orthorhombic In1 Sb1 (Cmcm, orthorhombic), neutral antimony vacancy (next to 6 In), supercell of 24 atoms by DFT-PBE => average displacement of first-nearest-neighbor atoms away from the defect site -0.068 Å, maximum host-atom displacement 1.141 Å
monoclinic Al1 Ga1 In4 Sb6 (Pm, monoclinic), neutral indium vacancy (site 4 of 4), supercell of 24 atoms by DFT (r2SCAN) => average displacement of first-nearest-neighbor atoms away from the defect site -0.245 Å, maximum host-atom displacement 0.343 Å
SiO2 (C2), neutral O vacancy (site 4 of 5), 24-atom cell by DFT-PBEsol => average displacement of first-nearest-neighbor atoms away from the defect site -0.280 Å, maximum host-atom displacement 0.311 Å
PtCoO2 (R-3m), neutral Co vacancy, 28-atom cell by DFT-PBEsol => average displacement of first-nearest-neighbor atoms away from the defect site 0.081 Å, maximum host-atom displacement 0.084 Å